VZrSe2Te2 (P2/m, monoclinic)
functional: hybrid DFT (HSE06)
remark: doubtful: it includes the strain energy of another functional's geometry
energy of formation: -0.99 eV/atom

Zn3HgS2Se2 (Cmm2, orthorhombic)
functional: DFT (r2SCAN)
energy of formation: -0.73 eV/atom

Ag4PdNi (Pmmm, orthorhombic)
functional: DFT (r2SCAN)
energy of formation: 0.10 eV/atom

Mg3Ag2Zn (Cmmm)
functional: hybrid DFT (HSE06)
remark: doubtful: it includes the strain energy of another functional's geometry
energy of formation: -0.17 eV/atom

BaPdBi2O6 (R3)
functional: AM05
remark: doubtful: it includes the strain energy of another functional's geometry
energy of formation: -1.20 eV/atom

Cu8RhNi (P2/m, monoclinic)
functional: DFT (r2SCAN)
energy of formation: 0.01 eV/atom

NaICl2 (P63/mmc, hexagonal)
functional: hybrid DFT (HSE06)
remark: doubtful: it includes the strain energy of another functional's geometry
energy of formation: -1.05 eV/atom

Cu2MgSiS2Se2 (C2, monoclinic)
functional: PET-OMAD-S (machine-learned potential)
energy of formation: -0.63 eV/atom

Y4ZnGa3 (P4/mmm)
functional: PET-OMat-S (machine-learned potential)
energy of formation: -0.56 eV/atom

CuV2Si (P4/mmm, tetragonal)
functional: DFT (r2SCAN)
energy of formation: -0.29 eV/atom

FrLiHgS2 (I-4m2)
functional: DFT (r2SCAN)
energy of formation: -1.04 eV/atom

NiCoSi2 (Pmc21, orthorhombic)
functional: DFT (PBEsol)
energy of formation: -0.62 eV/atom

Ga2InSbAs4 (Pmm2, orthorhombic)
functional: DFT (PBEsol)
energy of formation: -0.02 eV/atom

GaGe (Cmc21)
functional: PET-OMAD-S (machine-learned potential)
energy of formation: 0.05 eV/atom

In5P3Sb2 (I-4m2, tetragonal)
functional: DFT-LDA
remark: doubtful: it includes the strain energy of another functional's geometry
energy of formation: -0.11 eV/atom

SbInSe2 (R-3m, rhombohedral)
functional: DFT (r2SCAN)
energy of formation: -0.32 eV/atom